DFT results

* Cl/Al(110) at a coverage of 2.2 atoms/nm², recoil ejection of Cl from the surface, kick along the outward normal to the Cl atom, which has 1 Cl-Al bond to the surface and is outermost, 0.90 nm² cell at 0 K, one trajectory after a recoil of 5.266 eV: r2SCAN molecular dynamics Cl kinetic energy perpendicular to the surface at 9.96 fs 4.44 eV, Cl kinetic energy perpendicular to the surface at 21.62 fs 3.33 eV, Cl kinetic energy perpendicular to the surface at 35.15 fs 2.45 eV, Cl kinetic energy perpendicular to the surface at 48.12 fs 1.91 eV, Cl kinetic energy perpendicular to the surface at 65.86 fs 1.46 eV, Cl kinetic energy perpendicular to the surface at 82.27 fs 1.25 eV